r²SCAN+SOC gives Sn_Sc in BaScO3 in #221 (site fraction 1/8) a density of states within about 0.4 eV of the Fermi level of 0.918 states/eV per atom.
HSE06 predicts that Pb_Ag (12-fold site) in YAg8Al4 in #12 (site fraction 1/16) has a density of states within about 0.4 eV of the Fermi level of 0.268 states/eV per atom.
HISS predicts that Ta3W2N5 in #38 has a density of states within about 0.4 eV of the Fermi level of 0.283 states/eV per atom.
HSE12 gives a neutral W vacancy (next to 8 Ti and 6 W) in TiW in Pmmn (32-atom cell) a density of states within about 0.4 eV of the Fermi level of 0.783 states/eV per atom.
HSE06 predicts that Bi_Sb in BaLaSb in #139 (site fraction 1/10) has a density of states within about 0.4 eV of the Fermi level of 0.887 states/eV per atom.
TASK gives ScPtGa in #187 a density of states within about 0.4 eV of the Fermi level of 0.479 states/eV per atom.
HSE06 predicts that v_Si^{×} in Mo2Si in #140 (simulation box of 24 atoms) has a density of states within about 0.4 eV of the Fermi level of 0.550 states/eV per atom.
PBEsol predicts that Zr_Hf^{×} in HfZr2 in #191 (simulation box of 36 atoms) has a density of states within about 0.4 eV of the Fermi level of 0.911 states/eV per atom.
HSE06 gives Hf_Nb (site 2 of 5) in Nb5CrCN5 in #6 (site fraction 1/10) (remark: not the ground state) a density of states within about 0.4 eV of the Fermi level of 0.292 states/eV per atom, a spin polarisation near the Fermi level of 0.29 % and a largest spin moment on one atom of 2.919 μB.
r²SCAN+SOC gives Hf4O in #221 a density of states within about 0.4 eV of the Fermi level of 0.673 states/eV per atom.
HSE06 gives Pd5Se4 in #14 a density of states within about 0.4 eV of the Fermi level of 0.346 states/eV per atom.
LDA predicts that Zr5Ti3N8 in #123 has a density of states within about 0.4 eV of the Fermi level of 0.387 states/eV per atom.